Calculated properties

Calculations on the reaction Ge-O + CH3OH → Ge-OCH3 + H-O of one molecule with one Ge-O bond in GeO2 (amorphous) (at one 1.77 Å bond picked for a low product, with the attacked Ge bonded to 4 O, and the leaving O to 2 Ge at an angle of 111° to the bond) with PBE0-D3(BJ) on r²SCAN+rVV10 geometries (remark: a learned potential made the glass) yield a calculated HOMO–LUMO gap at Γ of the initial molecule-free cell of 6.01 eV and a calculated supercell band gap at Γ with the unreacted molecule nearby of 5.72 eV.

With PBE0-D3(BJ) on r²SCAN+rVV10 geometries, we obtain for the reaction Si-O + H2O → Si-OH + H-O of one molecule with one Si-O bond in TiSi2O6 (amorphous) (at one 1.61 Å bond picked as typical, with the attacked Si bonded to 4 O, and the leaving O to 1 Si and 1 Ti at an angle of 139° to the bond) (remark: a learned potential made the glass; the attacked bond doesn't fully break) a calculated Eg(Γ) of the product cell of 5.80 eV.

With PBE0-D3(BJ) on r²SCAN+rVV10 geometries, we obtain for the reaction Se-Se + HCl → Se-Cl + H-Se of one molecule with one Se-Se bond in amorphous As2Se3 (at one 2.33 Å bond picked as typical, with the attacked Se bonded to 1 Se and 1 As, and the leaving Se to 1 Se and 1 As at an angle of 108° to the bond) (remark: a learned potential made the glass) a calculated HOMO–LUMO gap at Γ of the initial molecule-free cell of 2.53 eV, a calculated supercell band gap at Γ with the unreacted molecule nearby of 2.54 eV and a calculated Eg(Γ) of the product cell of 2.52 eV.

Calculations on the reaction Ge-Ge + HF → Ge-F + H-Ge of one molecule with one Ge-Ge bond in GeSe (amorphous) (at one 2.5 Å bond picked as typical, with the attacked Ge bonded to 2 Se and 2 Ge, and the leaving Ge to 2 Se and 2 Ge at angles of 92°, 99° and 144° to the bond) with PBE0-D3(BJ) on r²SCAN+rVV10 geometries (remark: a learned potential made the glass) yield a calculated HOMO–LUMO gap at Γ of the initial molecule-free cell of 1.97 eV, a calculated supercell band gap at Γ with the unreacted molecule nearby of 1.98 eV, a calculated Γ-point band gap of the cell at the transition state of 2.03 eV and a calculated Eg(Γ) of the product cell of 2.02 eV.

Calculations on the reaction Si-Si + HCl → Si-Cl + H-Si of one molecule with one Si-Si bond in x = 1.75 composition of a-SiOₓ modeled by Si40O70 (at one 2.29 Å bond picked as typical, with the attacked Si bonded to 3 O and 1 Si, and the leaving Si to 3 O and 1 Si at angles of 108°, 109° and 111° to the bond) with PBE0-D3(BJ) on r²SCAN+rVV10 geometries (remark: the glass is a bond-switching model) yield a calculated HOMO–LUMO gap at Γ of the initial molecule-free cell of 6.37 eV, a calculated supercell band gap at Γ with the unreacted molecule nearby of 6.39 eV, a calculated Γ-point band gap of the cell at the transition state of 5.52 eV and a calculated Eg(Γ) of the product cell of 6.49 eV.

With PBE0-D3(BJ) on r²SCAN+rVV10 geometries, we obtain for the reaction Al-O + H2 → Al-H + H-O of one molecule with one Al-O bond in Zr2Al2O7 (amorphous) (at one 2.08 Å bond picked as typical, with the attacked Al bonded to 5 O, and the leaving O to 2 Al and 2 Zr at angles of 91°, 94° and 109° to the bond) (remark: a learned potential made the glass; a higher saddle may lie on the way) a calculated Γ-point band gap of the cell at the transition state of 6.22 eV.

With PBE0-D3(BJ) on r²SCAN+rVV10 geometries, we obtain for the reaction Si-O + NH3 → Si-NH2 + H-O of one molecule with one Si-O bond in amorphous Hf2Si2O5N2 (at one 1.59 Å bond picked for a low transition state, with the attacked Si bonded to 3 O and 1 N, and the leaving O to 1 Si and 1 Hf at an angle of 132° to the bond) (remark: a learned potential made the glass; the highest of 3 saddles) a calculated Γ-point band gap of the cell at the transition state of 5.05 eV.

With PBE0-D3(BJ) on r²SCAN+rVV10 geometries, we obtain for the reaction Si-N + HCl → Si-Cl + H-N of one molecule with one Si-N bond in Si-rich a-SiN:H with 13 at.% H (Si52N56H16 model) (at one 1.75 Å bond picked as typical, with the attacked Si bonded to 1 H and 3 N, and the leaving N to 3 Si at angles of 108° and 133° to the bond) (remark: the glass is a bond-switching model; the highest of 2 saddles) a calculated Γ-point band gap of the cell at the transition state of 4.05 eV.

Calculations on the reaction Si-O + H2S → Si-SH + H-O of one molecule with one Si-O bond in amorphous Si2N2O (at one 1.63 Å bond picked for a low transition state and for a low product, with the attacked Si bonded to 3 O and 1 N, and the leaving O to 2 Si at an angle of 120° to the bond) with r²SCAN+rVV10 (remark: a learned potential made the glass) yield a calculated HOMO–LUMO gap at Γ of the initial molecule-free cell of 4.11 eV and a calculated supercell band gap at Γ with the unreacted molecule nearby of 4.17 eV.

With r²SCAN+rVV10, we obtain for the reaction Si-H + HBr → Si-Br + H2 of one molecule with one Si-H bond in hydrogenated amorphous silicon, with 10% H (modelled as H12Si108) (at one 1.49 Å bond picked for a low transition state, with the attacked Si bonded to H at 1.49, Si at 2.32, Si at 2.32 and Si at 2.35 Å, and the leaving H to 1 Si) (remark: a learned potential made the glass) a calculated HOMO–LUMO gap at Γ of the initial molecule-free cell of 1.17 eV, a calculated supercell band gap at Γ with the unreacted molecule nearby of 1.19 eV and a calculated Eg(Γ) of the product cell of 1.20 eV.

Calculations on the reaction Si-H + HBr → Si-Br + H2 of one molecule with one Si-H bond in hydrogenated a-SiC containing 42 atom % H (Si40C44H60 supercell) (at one 1.48 Å bond picked as typical, with the attacked Si bonded to 1 H, 1 C and 2 Si, and the leaving H to 1 Si) with PBE0-D3(BJ) on r²SCAN+rVV10 geometries (remark: the glass is a bond-switching model) yield a calculated HOMO–LUMO gap at Γ of the initial molecule-free cell of 4.57 eV and a calculated Eg(Γ) of the product cell of 4.30 eV.

With PBE0-D3(BJ) on r²SCAN+rVV10 geometries, we obtain for the reaction La-O + HCl → La-Cl + H-O of one molecule with one La-O bond in LaAlO3 (amorphous) (at one 2.67 Å bond picked as typical, with the attacked La bonded to 7 O, and the leaving O to 1 Al and 3 La at angles of 100°, 102° and 103° to the bond) (remark: a learned potential made the glass) a calculated HOMO–LUMO gap at Γ of the initial molecule-free cell of 6.00 eV.